Simulation summary

DFT (r2SCAN) run on monoclinic Ga2O3, substitutional Nb on the Ga site, charge-state-specific ground-state geometry (remark: not checked against measurements) finished: V_rel (q = +1, E_F = VBM) = 6.3 Å³, relaxation volume in charge state +1 with the Fermi level at the conduction band minimum = 13.5 Å³
DFT (r2SCAN) run on MgO (Fm-3m), Li on Mg's site next to a vacancy of O, in its lowest form at each charge (remark: not checked against measurements) finished: V_rel (q = +1, E_F = VBM) = 2.8 Å³, relaxation volume in charge state +1 with the Fermi level at the conduction band minimum = 12.6 Å³, min. slope of formation energy vs. (001) biaxial tensile strain across orientational variants of the defect, q = +1, E_F = VBM = -65 meV/%, largest (most positive) strain derivative of the formation energy among defect orientations, (001) biaxial tension, charge state +1, Fermi level at the valence band maximum = -29 meV/%, lowest slope of formation energy vs. tensile strain among defect orientations, uniaxial stress along [110], charge +1, Fermi level at the valence band maximum = -31 meV/%, upper limit over orientations of the formation energy vs. tensile strain slope, uniaxial stress along [110], charge +1, Fermi energy at the valence band edge = -14 meV/%
DFT (r2SCAN) run on monoclinic HfO2, substitutional Fe on the Hf site, charge-state-specific ground-state geometry (remark: the spin is unsure; not checked against measurements) finished: relaxation volume in charge state 0 = -2.9 Å³
DD-r²SCAN run on α-Al2O3 (R-3c), substitutional Bi on the Al site, charge-state-specific ground-state geometry (remark: not checked against measurements) finished: relaxation volume in charge state 0 = 16.4 Å³, strain derivative of the formation energy in charge state 0 under tensile biaxial strain in the (001) plane = -585 meV/%, strain derivative of the defect formation energy under uniaxial tension along [100], charge state 0 = -206 meV/%
DFT (r2SCAN) run on Au (Fm-3m), Ga on Au's site (remark: the same calculation in PBEsol missed its lab check) finished: relaxation volume = -1.6 Å³, slope of the defect formation energy versus biaxial strain in the (111) plane (tensile positive) = 8 meV/%, ∂E_form/∂ε for [100] uniaxial loading with free lateral relaxation, tensile strain positive = 1 meV/%
DD-r²SCAN run on 4H-SiC (P63mc), S on C's site, in its lowest form at each charge (remark: not checked against measurements) finished: relaxation volume in charge state 0 = 11.2 Å³, strain derivative of the formation energy in charge state 0 under tensile biaxial strain in the (001) plane = -320 meV/%, lowest slope of formation energy vs. tensile strain among defect orientations, uniaxial stress along [100], charge 0 = -142 meV/%, strain derivative of the defect formation energy for uniaxial stress along [100] (tensile strain positive), charge state 0, maximum over defect orientations = -99 meV/%
RPBE run on Ru, Sb on a lattice site (remark: the same calculation in PBEsol missed its lab check) finished: relaxation volume = 6.2 Å³, slope of the defect formation energy versus biaxial strain in the (001) plane (tensile positive) = -126 meV/%, ∂E_form/∂ε for [100] uniaxial loading with free lateral relaxation, tensile strain positive = -47 meV/%
DD-r²SCAN run on c-In2O3, substitutional S on the O site, charge-state-specific ground-state geometry (remark: not checked against measurements) finished: relaxation volume in charge state 0 = 13.6 Å³, lowest (most negative or least positive) strain derivative of the formation energy among defect orientations, (001) biaxial tension, q = 0 = -183 meV/%, maximum dE_f/dε over defect orientations for biaxial tensile strain in the (001) plane, charge state 0 = -116 meV/%, lowest slope of formation energy vs. tensile strain among defect orientations, uniaxial stress along [110], charge 0 = -109 meV/%, strain derivative of the defect formation energy for uniaxial stress along [110] (tensile strain positive), charge state 0, maximum over defect orientations = -7 meV/%